Crystal	Case	Method	Remark	Result
diffusion of the pair of substitutional Cu and a vacancy on Ti sites along the Σ5 (310)[001] symmetric tilt grain boundary in rock-salt TiN	-	RPBE	not checked against measurements	migration barrier (along [001]) 2.63 eV; migration barrier (along [1-30]) 2.84 eV; migration barrier in the easiest direction minus the bulk's 0.02 eV; migration barrier in the easiest direction minus the bulk's, plus the segregation energy -1.53 eV
gas-phase dissociation InH2(NMe3)⁺ → InH(NMe3) + H⁺	-	ωB97M-V//ωB97X-D3(BJ)	not checked against measurements	dissociation energy at 0 K 9.76 eV
wurtzite GaN with Mg on 8.33% of the cation sites and Si on 8.33% of the cation sites	stress-free, one quasi-random Ga40Mg4Si4N48 cell	HSE06	not checked against measurements	static permittivity perpendicular to c (at fixed strain) 9.34; static permittivity along c (at fixed strain) 10.39
Cl/Si(100)-(2×1) at one Cl per dimer atom	reaction SiH3Me → SiH2Me* + H* (opening one of the surface's Si-Si bonds; SiH3Me = methylsilane), simulation cell cross-section 1.18 nm²	HSE06-D3(BJ)//r²SCAN+rVV10	r2SCAN+rVV10 missed its lab check on barriers; a higher saddle may lie on the way	activation barrier (from the adsorbed state) 2.10 eV; transition-state energy (relative to the separated reactants) 1.87 eV